DFT results

1. RhIrO4 in Cmmm: RPBE+SOC density of states within about 0.2 eV of the Fermi level 0.497 states/eV per atom
2. GeSiCSn in R3m: r²SCAN density of states within about 0.2 eV of the Fermi level 0.215 states/eV per atom
3. Nd2NiO4 in I4/mmm, at 3 GPa: PBE (remark: not the ground state; doubtful) density of states within about 0.2 eV of the Fermi level 0.509 states/eV per atom, spin polarisation near the Fermi level 48.76 %
4. Ba2TiNbO6 in Fm-3m: PBE density of states within about 0.2 eV of the Fermi level 0.229 states/eV per atom, shear modulus (Hill average) 98.41 GPa, Young's modulus (Hill average) 245.8 GPa, elastic constant C11 290.6 GPa, elastic constant C12 99.36 GPa, elastic constant C44 100.3 GPa
5. NiAs-type MoN in P63/mmc: r²SCAN density of states within about 0.2 eV of the Fermi level 0.810 states/eV per atom, mean Fermi velocity 3.600 10⁵ m/s
6. Ti2PdZn in P4/mmm, +2% biaxial strain in the (001) plane: rSCAN density of states within about 0.2 eV of the Fermi level 1.006 states/eV per atom, mean Fermi velocity 3.030 10⁵ m/s, mean in-plane stress, positive in tension 1.749 GPa
7. Ta2Nb3C2N3 in Amm2: r²SCAN density of states within about 0.2 eV of the Fermi level 0.486 states/eV per atom
8. Pd2CuSn in P3m1: PBE density of states within about 0.2 eV of the Fermi level 0.472 states/eV per atom, mean Fermi velocity 5.458 10⁵ m/s